Computed values

Calculations on Sr4Hf3TiO12 (P-1) (start: r²SCAN) with GW (G0W0 from r2SCAN) yield a theoretical energy band gap of 4.84 eV.
Calculations on HfTeSe (P2₁/m) with r2SCAN+D4 yield a magnetic moment per atom of 0.00 Bohr magnetons per atom.
Calculations on the ordered PbTe₀.₅Se₀.₅ (101̄1) surface (R3̄m) with r2SCAN+rVV10 yield an E_surf of 0.47 J m-2.
With r2SCAN, we obtain for Ba₄ZrN₄ (P1̄) a rigidity modulus of 20 GPa and a Young modulus of 54 GPa.
With r2SCAN, we obtain for a neutral Se vacancy in InGaTeSe (P-6m2) (Se-rich) an E_f of 2.71 eV.
Calculations on the Mg₆TiO₈ (211) surface (Fm3̄m) with r2SCAN yield an E_surf of 2.05 J m-2.
Calculations on a neutral missing S atom (v_{S}) in CuInSiS₄ (I4̄) (S-rich regime) with HSE06 yield an E_f of 2.31 eV.
With r2SCAN+U, we obtain for wurtzite MnO (P6₃mc) a theoretical energy band gap of 1.08 eV. When MnO (manganosite, Fm-3m) is measured, the band gap is 3.6 eV.
With r2SCAN, we obtain for Si at an interstitial site (Siᵢ) in Ba₅Ga₆O₁₄ (Cmc2₁) a ΔV_rel(Si_i) of 34.5 Å³ and a change in total magnetic moment of the cell on adding one Si atom of 0.00 Bohr magnetons.
Calculations on Ca₇PbPd₈Te₈O₄₈ (P3̄) (element: Pb) with r2SCAN, harmonic yield a 1D u_rms(Pb) at 298 K (r2SCAN) of 0.084 Å.
Calculations on Cd₂SiO₄ (Pnma) with r2SCAN yield a formation enthalpy of -2.03 eV atom⁻¹.
With RPBE, we obtain for the kagome CoSn (101̄3) surface (without spin polarization) a workfunction of 4.33 eV.